Calculated properties

rhombohedral RuPt [R-3m] | DFT-PBEsol | volume 14 A^3/atom
ZnSnF6 [R-3] | DFT-r2SCAN (remark: without LO-TO splitting) | top zone-centre optical mode 617 cm⁻¹
orthorhombic AgY2Si [Amm2] | DFT-PBEsol | N(E) within ~0.2 eV of E_F 0.816 states/eV per atom | mean Fermi velocity ⟨v_F⟩ 2.489 10⁵ m/s | G_Hill 41.63 GPa | Young's modulus (Voigt–Reuss–Hill average) 106.3 GPa | unscreened plasma energy averaged over polarisation directions 2.491 eV | product of resistivity and electron mean free path, averaged over directions 25.16 10⁻¹⁶ Ω m²
SrMg2O3 [Immm] | DFT-PBEsol | Θ_D (elastic) 598.3 K
Rb4SiCN4 [C2/m], on the lattice of K4SiCN4 | DFT-HSE06 | theoretical band gap E_g 2.6 eV
tetragonal ScBaSi [P4/nmm] | mBEEF | volume 29 A^3/atom
tetragonal AlZn2Nb [P4/mmm] | DFT-r2SCAN | minimum optical phonon frequency ω_min at the Γ point (imaginary modes negative) 158.5 cm⁻¹
Mg2Al5In [C222] | DFT-PBEsol | N(E) within ~0.4 eV of E_F 0.391 states/eV per atom | maximum phonon frequency at Γ (simulation cell) 294.1 cm⁻¹ | MgIn3–MgAl3 mixing energy (I4/mmm endmembers as reference) 34.61 meV per atom